free-standing single layer of 1T-SnS$_{2}$ with one adsorbed nitrogen atom by r2SCAN+rVV10 (remark: a further charge may be stable) => preferred charge state when the Fermi level lies at the middle of the band gap 0.00 e
O adatom on freestanding monolayer 2H-WSe$_{2}$ under 4% biaxial tensile strain by hybrid DFT (HSE06) => preferred charge state when the Fermi level lies at the middle of the band gap 0.00 e, only stable defect charge 0.00 e
As_N defect in a freestanding h-BN monolayer by dielectric-dependent range-separated hybrid r2SCAN => preferred charge state when the Fermi level lies at the middle of the band gap 0.00 e, maximum stable charge state 1 e, minimum stable defect charge q$_{min}$ -1 e
an adatom of Sb on free-standing monolayer 1T-ZrSe2 by hybrid DFT (HSE06) => preferred charge state when the Fermi level lies at the middle of the band gap 1 e, maximum stable charge state 2 e, minimum stable defect charge q$_{min}$ -1 e
free-standing single layer of 1T-HfS$_{2}$ with one adsorbed copper atom by hybrid DFT (HSE06) => preferred charge state when the Fermi level lies at the middle of the band gap 1 e, maximum stable charge state 1 e, minimum stable defect charge q$_{min}$ 0.00 e
zirconium ad-atom on a single freestanding sheet of 2H-phase MoS$_{2}$ by rev-vdW-DF2 (remark: a further charge may be stable) => preferred charge state when the Fermi level lies at the middle of the band gap 0.00 e
a vacancy of Se beside a vacancy of Se across the layer in free-standing monolayer GeSe (puckered) by hybrid DFT (HSE06) => preferred charge state when the Fermi level lies at the middle of the band gap 0.00 e, maximum stable charge state 1 e, minimum stable defect charge q$_{min}$ -1 e
W-site Cr in free-standing 2H-WS$_{2}$ single layer by rev-vdW-DF2 => preferred charge state when the Fermi level lies at the middle of the band gap 0.00 e
Se substituting for Ga in free-standing monolayer GaSe by dielectric-dependent range-separated hybrid r2SCAN => preferred charge state when the Fermi level lies at the middle of the band gap -1 e, maximum stable charge state 1 e, minimum stable defect charge q$_{min}$ -2 e
N on Te's site beside a vacancy of Te across the layer in free-standing monolayer 2H-MoTe$_{2}$ by r2SCAN+rVV10 => preferred charge state when the Fermi level lies at the middle of the band gap 0.00 e
C substituting for Se in free-standing monolayer InSe by hybrid DFT (HSE06) => preferred charge state when the Fermi level lies at the middle of the band gap 0.00 e, maximum stable charge state 1 e, minimum stable defect charge q$_{min}$ -1 e
palladium ad-atom on a single freestanding sheet of 2H-phase MoSe$_{2}$ by rev-vdW-DF2 => preferred charge state when the Fermi level lies at the middle of the band gap 0.00 e